DFT results

compound	symmetry	case	method	remark	substitutional energy [eV]
Al3As8Ga4In	Pm, #6	Be_Al (site 1 of 3), substitution level 1/6	PET-OMAD-S (machine-learned potential)	-	0.7
Al3AsGaSb3	R3m, #160	Hg_Ga, substitution level 1/4	optB88-vdW	doubtful: it includes the strain energy of another functional's geometry	1.2
1T-S2Sn	-	Au_Sn, substitution level 1/9	rVV10	-	1.9
AsIn3P2	Pmm2, #25	Sb_As, substitution level 1/4	rSCAN	doubtful: it includes the strain energy of another functional's geometry	0.6
Y3RhPd2Sn3	P31m	Cd substituting for Sn, 1 in 9	HSE	-	1.1
AuInMg	F-43m, #216	Cd_In, substitution level 1/16	OFR2	doubtful: it includes the strain energy of another functional's geometry	0.3
spinel Ga2O4Zn	Fd-3m, #227	Na_Zn, substitution level 1/8	GGA-PBEsol	-	2.1
CuO2Sr	Cmcm, #63	Pd_Cu, substitution level 1/8	PET-MAD-S 1.6 (machine-learned potential)	-	0.4
V5As3	C2/c	P substituting for As (next to 2 As and 8 V), 1 in 12	LDA	doubtful: it includes the strain energy of another functional's geometry	-1.3
PdTa	P4/nmm, #129	Ti_Pd, substitution level 1/16	HSE	-	1.8
Cd2SnO4	Pbam	Pt substituting for Cd, 1 in 8	GGA-PBEsol	-	2.3
Ca4SnZn3	R-3m, #166	Ga_Zn (8-fold site), substitution level 1/12	r2SCAN+SOC	-	-0.7
Hf2Mo3Ge4	P21/c	As substituting for Ge (next to 1 Ge, 3 Hf and 5 Mo), 1 in 16	GGA-PBEsol	-	0.2
CdPSb	C2, #5	Sn_Sb, substitution level 1/8	SevenNet-0 (machine-learned potential)	-	0.2
MoP	P3m1, #156	La_Mo, substitution level 1/18	r2SCAN+rVV10+SOC	doubtful: it includes the strain energy of another functional's geometry	2.6
Ba2MgAu4Si3	P-4m2	As substituting for Si (4-fold site), 1 in 12	SOGGA	doubtful: it includes the strain energy of another functional's geometry	-0.4
Ga5InPSb5	P3m1, #156	Zn_Ga (site 1 of 5), substitution level 1/20	r2SCAN+D3(BJ)	doubtful: it includes the strain energy of another functional's geometry	0.3
Cu3MoTe4	P-43m, #215	Se_Te, substitution level 1/16	PET-MAD-S 1.6 (machine-learned potential)	-	-0.4
D022 Al3Nb	-	Fe_Al (site 2 of 2), substitution level 1/27	r²SCAN	-	1.3
IrYZn	P31m, #157	Cd_Zn, substitution level 1/9	PET-OMAD-S (machine-learned potential)	-	0.5
GaAl4PAs4	P1	Si substituting for As (site 4 of 4), 1 in 12	PET-MAD-S 1.6 (machine-learned potential)	-	2.1
LaAlWO6	P312	Ti substituting for La, 1 in 6	BLYP	doubtful: it includes the strain energy of another functional's geometry	4.1
TiMo2VS8	P3m1	Ta substituting for Mo (site 1 of 2), 1 in 6	rVV10	-	-0.6
Hf2TaS4Se2	P-1	Sb substituting for Se, 1 in 8	HSE06+D3(BJ)	-	2.5
CuAl5	P-3m1	Mn substituting for Cu, 1 in 4	GGA-PBEsol	-	0.1
1T-PtSe2	-	Lu_Pt, substitution level 1/9	r²SCAN	doubtful: it includes the strain energy of another functional's geometry	-2.7
SrZn5	P6/mmm, #191	Cu_Zn (6-fold site), substitution level 1/30	GGA-PBEsol	-	0.2
damiaoite (In2Pt)	-	Pb_In, substitution level 1/16	HSE	-	0.7
Mo3Ta5	Pmm2, #25	W_Mo (next to 2 Mo and 6 Ta), substitution level 1/12	PET-OMAD-S (machine-learned potential)	-	0.2
CaTi2O4-type Al2MgO4	-	Se_O (next to 2 Al and 2 Mg), substitution level 1/40	LDA	doubtful: it includes the strain energy of another functional's geometry	8.6
NpNi2	C2/m	La substituting for Np, 1 in 12	r²SCAN	doubtful: it includes the strain energy of another functional's geometry	-0.6
S3Sc2Zr	P6_3/mmc, #194	Ti_Zr, substitution level 1/6	PET-OMat-S (machine-learned potential)	-	0.5